First-principles data

DFT-PBEsol predicts that the (10-10) surface of CuIn [P6/mmm] (6.1 Å film) has a surface energy γ of 1.04 J/m2. DFT-HSE06 predicts that the (010) face of orthorhombic Si6TaVW [#42] (film 4.0 angstroms in thickness) (remark: doubtful: it includes the strain energy of another functional's geometry) has a surface energy γ of 2.41 J/m2. r²SCAN+D3(BJ) predicts that the (010) face of monoclinic Al3Sr2Zn [#8] (film 11.7 angstroms in thickness) has a surface energy γ of 1.05 J/m2. DFT-PBEsol gives the (110) surface of MoRh [P4/mmm] (9.6 Å film) a surface energy γ of 3.26 J/m2. DFT-PBEsol predicts that the (001) surface of LiUN2 [I41/amd] (5.5 Å film) has a surface energy γ of 0.87 J/m2. AM05 predicts that the (100) face of tetragonal Mo8V [#139] (film 9.3 angstroms in thickness) (remark: doubtful: it includes the strain energy of another functional's geometry) has a surface energy γ of 3.73 J/m2. DFT-PBEsol predicts that the (100) face of tetragonal ordered Cd0.6Zn0.4Te [#119] (film 8.9 angstroms in thickness) has a surface energy γ of 0.28 J/m2. DFT-r2SCAN predicts that the (001) surface of Zr6Zn5In [Immm] (19.6 Å film) has a surface energy γ of 1.78 J/m2. DFT-r2SCAN predicts that the (001) surface of Ti2Pd5 [C2/c] (10.6 Å film) has a surface energy γ of 1.86 J/m2. OFR2 predicts that the (001) face of orthorhombic BaO4S [#62] (film 3.6 angstroms in thickness) (remark: doubtful: it includes the strain energy of another functional's geometry) has a surface energy γ of 0.45 J/m2. DFT-r2SCAN predicts that the (110) face of tetragonal Al2LaY [#123] (film 20.6 angstroms in thickness) has a surface energy γ of 1.02 J/m2. DFT-HSE06 predicts that the (10-10) surface of AuCuSn2 [P-3m1] (11.0 Å film) (remark: doubtful: it includes the strain energy of another functional's geometry) has a surface energy γ of 0.73 J/m2.